| compound | symmetry | case | functional | remark | result |
|---|---|---|---|---|---|
| half-Heusler NbRuSb | - | C at the Sb position (CSb) | r2SCAN with HSE06 band edges | - | ZPL energy for electron capture by the 0 charge state 0.55 eV; reorganization energy for electron capture by the q = 0 defect 0.27 eV; mean phonon energy E$_{ph}$ for capture of an electron by the 0 charge state 24 meV; lower-bound Huang-Rhys factor for capture of an electron by the defect with charge 0 11.4; classical barrier height E$_b$ for radiationless electron capture at defect charge 0 0.07 eV |
| F$_6$NaSb | Fm-3m, cubic | (111) slab, terminated by a half layer of Na, with 3 F beneath, from the bulk band edges | r2SCAN | - | ionization potential (IP) 10.6 eV |
| spinel CdO$_4$Rh$_2$ | - | (111) slab, terminated by a half layer of Rh, with Cd beneath, from the bulk band edges | r2SCAN | - | ionization potential (IP) 4.0 eV |
| B2 MnNi | Pm-3m, cubic | Sn in dilute solid solution | r2SCAN | it replaces Mn; with a chemical potential of -0.47 eV for the replaced atom | dissolution energy from the elemental solute 0.23 eV |
| Br$_{11}$CsNb$_4$ | Pmma, orthorhombic | Te at the Br position (TeBr), lattice site 4j, frac. coords. 0.09 0.5 0.22, grown under conditions where the defect forms most readily | r2SCAN+rVV10 with HSE06 band edges | - | formation energy with the Fermi level at midgap 0.13 eV |
| LaMoO4 | C2/c | (010) surface, ending in 2 O over La | r2SCAN+U | - | outward relaxation of surface O atoms relative to the slab center -0.06 Å |
| S$_2$SnTa | P6$_3$/mmc, hexagonal | neutral vacancy on the Sn sublattice (VSn), Sn-rich growth conditions | r2SCAN | - | defect formation energy 0.4 eV |
| double perovskite MgMoO$_6$Sr$_2$ | I4/m, tetragonal | Mg-on-Sr antisite (MgSr) | HSE06 | - | ε(3+/2+) − E$_v$ 0.69 eV; E$_c$ − ε(3+/2+) 2.85 eV; ε(2+/0) − E$_v$ 1.21 eV; E$_c$ − ε(2+/0) 2.34 eV |
| Al$_3$NiY | Pnma, orthorhombic | (100) slab, Al-terminated, with NiAl beneath | r2SCAN | - | surface energy per unit area 1.7 J m⁻² |
| AlCrMgO$_4$ spinel | Imma, orthorhombic | (013) slab, terminated by a half layer of Cr, with 2 O beneath, from the bulk band edges | r2SCAN+U | - | ionization potential (IP) 5.9 eV |
| AsInS$_4$ | I-4, tetragonal | F at the S position (FS), in the growth environment that most promotes this defect | r2SCAN+rVV10 with HSE06 band edges | - | formation energy with the Fermi level at midgap 1.23 eV |
| Pt$_3$Se$_4$ | R-3m, rhombohedral | - | r2SCAN+rVV10 | - | N(E$_F$) including spin-orbit coupling 0.31 per eV per atom |
| AgGaMg$_2$Se$_4$ | I-42m, tetragonal | (110) slab, Se-terminated, with 2 Mg beneath, from the bulk band edges | HSE06 | - | ionization potential (IP) 6.5 eV |
| B$_2$O$_4$V | C2/c, monoclinic | (010) slab, VO$_2$-terminated, with 2 B beneath, from the bulk band edges | r2SCAN+U | - | ionization potential (IP) 4.6 eV |
| Gd2Au2Sn | P4/mbm | (110) surface, ending in half a plane of Gd over 2 Sn and, on the other side, ending in half a plane of Gd over Au | r2SCAN | - | avg. surface energy γ$_s$ 1.15 J m⁻²; mean surface stress (f$_{xx}$ + f$_{yy}$)/2 (tension positive) 1.2 N/m |
| AlC$_2$Ta$_3$ MAX phase | - | (10-10) slab, terminated by C (out of TaC), with Ta (out of TaC) and TaAl beneath | r2SCAN | - | work function Φ 5.0 eV |
| ClNbO$_2$ | Pnma, orthorhombic | - | r2SCAN+rVV10 | - | distance to the convex hull 11 meV atom⁻¹; crystal binding energy relative to isolated atoms 5.97 eV/atom; density 4.19 g/cc |
| BCa$_3$N$_3$ | P4/mmm, tetragonal | B-on-N antisite (BN), Wyckoff site 2g, x = 0, y = 0, z = 0.33 | r2SCAN with HSE06 band edges | further charges may be stable | ε(1-/2-) − E$_v$ 0.73 eV; E$_c$ − ε(1-/2-) 0.59 eV |
| chalcopyrite MgP$_2$Si | I-42d, tetragonal | Al at the Mg position (AlMg) | HSE06 | further charges may be stable | ε(1+/0) − E$_v$ 1.95 eV; E$_c$ − ε(1+/0) 0.05 eV |
| AlGa$_2$N$_3$ | Imm2, orthorhombic | N-on-Al antisite (NAl) | HSE06 | - | ε(2+/1+) − E$_v$ 1.09 eV; E$_c$ − ε(2+/1+) 2.68 eV; ε(1+/0) − E$_v$ 2.19 eV; E$_c$ − ε(1+/0) 1.58 eV; ε(0/1-) − E$_v$ 2.46 eV; E$_c$ − ε(0/1-) 1.31 eV |
| Cu$_4$Na$_2$S$_3$ | C2/m, monoclinic | Ni at the Cu position (NiCu), Wyck. 4i, x/a = 0.47, y/b = 0, z/c = 0.87 | r2SCAN with HSE06 band edges | further charges may be stable | number of unpaired spins in charge state 0 1 |
| AlFeO$_5$P | P2$_1$/c, monoclinic | (001) slab, O-terminated, with a half layer of O and FeO$_2$ beneath | r2SCAN+U | - | surface energy per unit area 0.9 J m⁻² |
| infinite-layer CaCuO$_2$ | - | (001) slab, terminated by a half layer of Ca, with CuO$_2$ beneath, from the bulk band edges | r2SCAN | The ionisation energy lies outside the usual range, so it may be wrong | ionization potential (IP) 1.3 eV |
| SrPdSn3 | I4mm | dilute S solute | r2SCAN | it replaces Sn; with a chemical potential of -0.09 eV for the replaced atom | dissolution energy from the elemental solute -0.71 eV |